First-principles data

amorphous In-Zn oxide (In:Zn = 1:1), O atom (of those within 4 Å) whose 1s level changes most at an O vacancy (charge 0) by r2SCAN ΔSCF (remark: not checked against measurements; a learned potential made the glass; some sites may ionize in a larger cell; some sites aren't minima in HSE06; some sites include a lasting rearrangement of the glass) -> average O 1s BE shift for the 7 sites with 1 In and 3 Zn nearest neighbors (vs. the O mean in the defect-free film) 0.15 eV
Si(100)-(2×1), with one OH and one H on each dimer, and every OH on the same side of the row, S atom (in a molecule with no bond to the surface; bonded to H and C; accepting an H bond from O, donating an H bond to O) of intact adsorbed HexSH, coverage 0.85 per nm² by r2SCAN ΔSCF on r2SCAN+rVV10 geometries (remark: its lab check passed, but had no case like this; the surface is metastable, as it has a lower form) -> S 2p3/2 binding energy (referenced to the vacuum level of the adsorbate-free surface, calibrated to one measured line) 167.90 eV
(101)-oriented α-cristobalite SiO₂ with a single-silanol surface concentration of 4.9 × 10¹⁴ cm⁻², C atom (in a molecule with no bond to the surface; bonded to O and Co; one of 6 alike) of intact adsorbed dicobalt hexacarbonyl tert-butylacetylene, at a coverage of 0.61/nm² by r2SCAN ΔSCF on r2SCAN+rVV10 geometries (remark: not checked against measurements) -> initial-state part of the C 1s shift (relative to C bonded to O and Co in gaseous CCTBA, a mean over 6 such atoms) 0.14 eV
antipolar orthorhombic (Pbca) ZrO₂ doped with 6.25 cat.% Ga, charge-compensated by oxygen vacancies on 1.56% of the O sites, lattice-matched to the polar phase's (001) plane under -1% biaxial strain, own minimum-energy orientation, cation disorder from a single Zr₃₀Ga₂O₆₃ SQS by HSE06 on r2SCAN+rVV10 geometries (remark: not checked against measurements) -> HOMO energy relative to the polar Pca2_1 film, anion-aligned -0.06 eV, ΔEC relative to the polar Pca21 film (aligned at the anions) 0.00 eV
Si-doped GaAlAs₂ (P-4m2, 1.4×10²¹ cm⁻³, 6.25% of As sites substituted), ordered alloy, neutral dopants in a periodic supercell, undoped r2SCAN lattice parameters, without SOC by HSE06 on r2SCAN geometries (remark: not checked against measurements) -> EV − EF 0.242 eV, E_CBM − EF 1.953 eV
AlN(0001) covered with ¾ F per top-layer Al, recoil ejection of N from the surface, outward normal impulse on the nitrogen atom, bound to the surface via 4 aluminum neighbors and recessed 2.23 Å from the highest atom, 1.00 nm² simulation cell at 0 K by r2SCAN molecular dynamics (remark: not checked against measurements; from the kinematics of one elastic head-on hit from behind, so not a sputtering threshold) -> min. He ion impact energy for threshold recoil 20.7 eV, min. Ne ion impact energy for threshold recoil 14.8 eV, min. Ar ion impact energy for threshold recoil 18.6 eV, min. Kr ion impact energy for threshold recoil 29.1 eV, min. Xe ion impact energy for threshold recoil 41.0 eV, minimum electron kinetic energy needed to reach the recoil threshold 84.3 keV
HfO2 (space group Pca21), Al on Hf's site next to Ti on Hf's site, in its lowest form at each charge by HSE06 hybrid DFT (remark: the pair may not be bound; the supercell may bias an open shell's anisotropy; not checked against measurements) -> formation energy change ΔE_form at the VBM for defect charge -2 and a -1.5% hydrostatic change in cell volume -16 meV, formation energy change ΔE_form at the VBM for defect charge -2 and a +1.5% hydrostatic change in cell volume -3 meV, formation energy at +2% (001) biaxial strain relative to the unstrained crystal, charge state -2, Fermi level at the valence band maximum -142 meV, ΔE^f (q = -2, EF = Ev, σ ∥ [100], ε = -1%) 8 meV, ΔE^f (q = -2, EF = Ev, σ ∥ [100], ε = +1%) -33 meV
ordered Hf₀.₅Zr₀.₅O₂ (space group Pc), W–La complex (W_Hf–La_Hf), polar orthorhombic phase, Hf and Zr in alternate (001) planes, charge -1, spin 1, about C1 symmetry, nucleus: Zr with 7 O at 2.03 to 2.26 Å, 3.45 Å from the atom with the most spin by HSE06 hybrid DFT -> spin density integrated over the atom's Voronoi cell 0.005 electrons, Ns↑ − Ns↓ in the atom's PAW sphere 0.002 electrons, Nd↑ − Nd↓ in the atom's PAW sphere 0.003 electrons